First-principles data

Task: estimate the LDA result for the (11-20) surface of ScZrSnC in P-6m2 (5.0 Å film) (remark: doubtful: it includes the strain energy of another functional's geometry).
Answer: γ_surf 2.1 J m⁻²

Q: What does optB88-vdW give for the (100) facet of Ag8Cu in P-1, #2 (9.4 Å film) (remark: doubtful: it includes the strain energy of another functional's geometry)?
A: The γ_surf is 1.2 J m⁻².

Q: What does MACE-MPA-0 (machine-learned potential) give for the (001) surface of ScPdP in Pnma (14.9 Å film)?
A: The γ_surf is 1.6 J m⁻².

Task: estimate the LDA result for the (110) facet of BiNbO4 in Cmc21, #36 (11.3 Å film) (remark: doubtful: it includes the strain energy of another functional's geometry).
Answer: γ_surf 0.7 J m⁻²

Task: estimate the vdW-DF-C09 result for the (10-10) facet of α-LiIO3 (4.7 Å film) (remark: doubtful: it includes the strain energy of another functional's geometry).
Answer: γ_surf 0.7 J m⁻²

Task: estimate the HSE06 result for the (010) facet of ordered InP0.5As0.5 in Cm, #8 (10.6 Å film).
Answer: γ_surf 0.6 J m⁻²

Q: What does r²SCAN give for the (010) facet of SnZnO2 in Pm, #6 (15.3 Å film)?
A: The γ_surf is 0.7 J m⁻².

Q: What does PBEsol give for the (010) facet of ordered Mg0.4Cd0.6S0.4Se0.6 in Cm, #8 (6.3 Å film)?
A: The γ_surf is 0.5 J m⁻².